First-principles data

formula; space group; functional; result
TiFeP; Pnma; r²SCAN; "spin polarisation of the current 0.0 %; lowest plasma frequency of any direction 1.91 eV; highest plasma frequency of any direction 2.40 eV; resistivity times mean free path 22.7 10⁻¹⁶ Ω m²; resistivity times mean free path, along the best axis 19.1 10⁻¹⁶ Ω m²; resistivity times mean free path, along the worst axis 28.9 10⁻¹⁶ Ω m²"
Fe3GaTe2; P63/mmc; r2SCAN+rVV10; "spin polarisation of the current 67 %; root-mean-square Fermi velocity 3.55 10⁵ m/s; lowest plasma frequency of any direction 1.80 eV; resistivity times mean free path 21.1 10⁻¹⁶ Ω m²; resistivity times mean free path, along the best axis 15.8 10⁻¹⁶ Ω m²; resistivity times mean free path, along the worst axis 62.7 10⁻¹⁶ Ω m²"
Fe3GaC; R-3m, #166; r²SCAN; "spin polarisation of the current 0.0 %; lowest plasma frequency of any direction 1.69 eV; highest plasma frequency of any direction 1.69 eV; resistivity times mean free path 32.3 10⁻¹⁶ Ω m²; resistivity times mean free path, along the best axis 32.1 10⁻¹⁶ Ω m²; resistivity times mean free path, along the worst axis 32.5 10⁻¹⁶ Ω m²"
NiAs-type iron mononitride; -; r²SCAN; "spin polarisation of the current 0.0 %; lowest plasma frequency of any direction 2.32 eV; highest plasma frequency of any direction 2.56 eV; resistivity times mean free path 25.0 10⁻¹⁶ Ω m²; resistivity times mean free path, along the best axis 23.3 10⁻¹⁶ Ω m²; resistivity times mean free path, along the worst axis 25.9 10⁻¹⁶ Ω m²"
VFe2; I4/mmm, #139; r²SCAN; "spin polarisation of the current 15 %; lowest plasma frequency of any direction 4.17 eV; highest plasma frequency of any direction 4.78 eV; resistivity times mean free path 12.7 10⁻¹⁶ Ω m²; resistivity times mean free path, along the best axis 12.0 10⁻¹⁶ Ω m²; resistivity times mean free path, along the worst axis 14.4 10⁻¹⁶ Ω m²"
antiperovskite Mn3SnN; Pm-3m, #221; r²SCAN; "spin polarisation of the current 0.0 %; lowest plasma frequency of any direction 2.74 eV; highest plasma frequency of any direction 2.74 eV; resistivity times mean free path 26.0 10⁻¹⁶ Ω m²; resistivity times mean free path, along the best axis 26.0 10⁻¹⁶ Ω m²; resistivity times mean free path, along the worst axis 26.0 10⁻¹⁶ Ω m²"
ordered MnRh2Sn0.5Ge0.5; R-3m, #166; r²SCAN; "spin polarisation of the current 88 %; lowest plasma frequency of any direction 4.43 eV; highest plasma frequency of any direction 4.43 eV; resistivity times mean free path 16.6 10⁻¹⁶ Ω m²; resistivity times mean free path, along the best axis 16.3 10⁻¹⁶ Ω m²; resistivity times mean free path, along the worst axis 17.3 10⁻¹⁶ Ω m²"
Mn2AlH; I-4m2, #119; r²SCAN; "spin polarisation of the current 0.0 %; lowest plasma frequency of any direction 1.94 eV; highest plasma frequency of any direction 2.39 eV; resistivity times mean free path 28.2 10⁻¹⁶ Ω m²; resistivity times mean free path, along the best axis 23.9 10⁻¹⁶ Ω m²; resistivity times mean free path, along the worst axis 44.1 10⁻¹⁶ Ω m²"
MnRh2H; I-4m2, #119; r²SCAN; "spin polarisation of the current 0.0 %; lowest plasma frequency of any direction 3.36 eV; highest plasma frequency of any direction 3.91 eV; resistivity times mean free path 12.3 10⁻¹⁶ Ω m²; resistivity times mean free path, along the best axis 11.3 10⁻¹⁶ Ω m²; resistivity times mean free path, along the worst axis 15.0 10⁻¹⁶ Ω m²"
Fe2IrGe; F-43m; r²SCAN; "spin polarisation of the current 74 %; lowest plasma frequency of any direction 5.56 eV; highest plasma frequency of any direction 5.56 eV; resistivity times mean free path 10.4 10⁻¹⁶ Ω m²; resistivity times mean free path, along the best axis 10.4 10⁻¹⁶ Ω m²; resistivity times mean free path, along the worst axis 10.4 10⁻¹⁶ Ω m²"
Fe3Si; Fm-3m; r²SCAN; "spin polarisation of the current 53 %; lowest plasma frequency of any direction 6.29 eV; highest plasma frequency of any direction 6.29 eV; resistivity times mean free path 7.0 10⁻¹⁶ Ω m²; resistivity times mean free path, along the best axis 7.0 10⁻¹⁶ Ω m²; resistivity times mean free path, along the worst axis 7.0 10⁻¹⁶ Ω m²"
K2MnP2; Ibam, #72; r²SCAN; "spin polarisation of the current 100 %; lowest plasma frequency of any direction 0.21 eV; highest plasma frequency of any direction 3.67 eV; resistivity times mean free path 57.9 10⁻¹⁶ Ω m²; resistivity times mean free path, along the best axis 19.5 10⁻¹⁶ Ω m²; root-mean-square Fermi velocity 5.24 10⁵ m/s"
Fe2RhPd; I4/mmm, #139; r²SCAN; "spin polarisation of the current 0.0 %; lowest plasma frequency of any direction 2.90 eV; highest plasma frequency of any direction 3.46 eV; resistivity times mean free path 13.2 10⁻¹⁶ Ω m²; resistivity times mean free path, along the best axis 11.4 10⁻¹⁶ Ω m²; resistivity times mean free path, along the worst axis 19.0 10⁻¹⁶ Ω m²"
VMnGe; Pnma, #62; r²SCAN; "spin polarisation of the current -66 %; lowest plasma frequency of any direction 1.49 eV; highest plasma frequency of any direction 1.69 eV; resistivity times mean free path 42.6 10⁻¹⁶ Ω m²; resistivity times mean free path, along the best axis 39.6 10⁻¹⁶ Ω m²; resistivity times mean free path, along the worst axis 49.5 10⁻¹⁶ Ω m²"
ThCo2Ir3; P6/mmm; r²SCAN; "spin polarisation of the current 0.0 %; lowest plasma frequency of any direction 2.93 eV; highest plasma frequency of any direction 3.16 eV; resistivity times mean free path 15.1 10⁻¹⁶ Ω m²; resistivity times mean free path, along the best axis 14.3 10⁻¹⁶ Ω m²; resistivity times mean free path, along the worst axis 15.6 10⁻¹⁶ Ω m²"
TlMnSe2; I-4m2; r²SCAN; "spin polarisation of the current 100 %; lowest plasma frequency of any direction 2.19 eV; highest plasma frequency of any direction 3.00 eV; resistivity times mean free path 28.4 10⁻¹⁶ Ω m²; resistivity times mean free path, along the best axis 24.4 10⁻¹⁶ Ω m²; resistivity times mean free path, along the worst axis 42.1 10⁻¹⁶ Ω m²"